Simulation summary

In the lab, CaO (rock-salt, Fm-3m) shows an electronic permittivity of 3.3. Within PBE0, CsCl-type CaO is found to have a clamped-ion dielectric permittivity ε(∞) of 3.83, a minimum optical phonon frequency at q = 0 of 149 cm-1 and a highest optical phonon frequency for q → 0 including the nonanalytic term of 547 cm-1. Experiment gives BaSnO3 (Pm-3m) an electronic permittivity of 3.39 (cubic perovskite, single crystal, melt-grown, ellipsometry). Within r2SCAN0, cubic BaSnO3 is found to have a clamped-ion dielectric permittivity ε(∞) of 3.85, a minimum optical phonon frequency at q = 0 of 138 cm-1 and a highest optical phonon frequency for q → 0 including the nonanalytic term of 743 cm-1. Within DFT-HSE06, Na4TiO4 (space group P-1) is found to have a clamped-ion dielectric permittivity ε(∞) of 2.58, a minimum optical phonon frequency at q = 0 of 102 cm-1 and a highest optical phonon frequency for q → 0 including the nonanalytic term of 825 cm-1. Within DFT-r2SCAN, ordoñezite (ZnSb2O6) is found to have a clamped-ion dielectric permittivity ε(∞) of 4.23, a minimum optical phonon frequency at q = 0 of 107 cm-1 and a highest optical phonon frequency for q → 0 including the nonanalytic term of 789 cm-1.